BeCd2HgTe4 (Pm), +1.5% biaxial strain in the (010) plane
functional: PBE
volume: 33.1 Å³ per atom

Nb6Co7 mu phase, +1% equibiaxial strain in (0001)
functional: PET-OMat-S (machine-learned potential)
energy relative to the unstrained cell: 3.046 meV/atom
mean in-plane stress, positive in tension: 3.463 GPa

Li2TaNbO6 (P4/m), under 5 GPa
functional: PBE
hole mass (harmonic mean over directions): 1.790 m_e

SiSn (Cm), +1.5% equibiaxial strain in (001)
functional: PBEsol
calculated band gap: 0.00 eV

NaCrSe2 (R-3m), +1% equibiaxial strain in (0001)
functional: LDA
calculated band gap: 0.63 eV

Sb4O3S3 (C2)
functional: HSE06@PBE
calculated smallest direct gap: 2.544 eV

Al2Se2ClBr (Pmm2), +1.2% biaxial strain in the (001) plane
functional: PBE0
calculated band gap: 2.85 eV

BAlPSb (Pmm2)
functional: PBE+D3
density of states within about 0.2 eV of the Fermi level: 0.276 states/eV per atom
mean Fermi velocity: 6.039 10⁵ m/s